Simulation summary

compound, symmetry, system, method, remark, result
IrCo2Al (1 1 0), P4/mmm, 7.4 Å thick film, r2SCAN+rVV10, -, E_surf 2.26 J/m2
CuCd2GaS4 (0 1 0), Cm, 7.8 Å thick film, GGA-PBEsol, -, ionization potential (IP) 5.21 eV
MgCd5Hg2Se8, Cm, -, PET-OMAD-S (machine-learned potential), -, V/N 28.0 Å3/atom
Ba2Pd2Se3S, Pm, -, WC, -, formation energy referenced to the Cmcm phases of BaPdS2 and BaPdSe2 4.057 meV atom⁻¹
FeIn3, P4_2/mnm, -, rSCAN, -, median ħω of optical transitions 2.299 eV
GeBiGaTe4, C2/m, -, PET-OMat-S (machine-learned potential), doubtful: it includes the strain energy of another functional's geometry, formation enthalpy -0.14 eV per atom
Ca2Ti3O8 (1 1 0), C2/m, 5.2 Å thick film, r2SCAN+D3(BJ), -, E_surf 1.17 J/m2
TiGa2F8, C2/m, "substitutional germanium on the gallium site, 1 out of 6", DSH, doubtful, calculated largest spacing between adjacent energy levels near the Fermi level 3.707 eV